1. zinc-blende aluminum monophosphide (110), 15.6-Å-thick slab: HSE06 hybrid DFT VBM depth below vacuum 6.25 eV
2. SnGe5 [Imm2], (010) surface, 18.5 Å film, hydrogen-capped: WC VBM depth below vacuum 4.08 eV
3. Na6MnCl8 [Fm-3m]: GGA-PBE enthalpy of formation -1.71 eV per atom
4. 4H-metallic silver (0001) [#194], 4.7-Å-thick slab: PBE+D3(BJ) DOS within ~0.2 eV of E$_{F}$ 0.300 states/eV per atom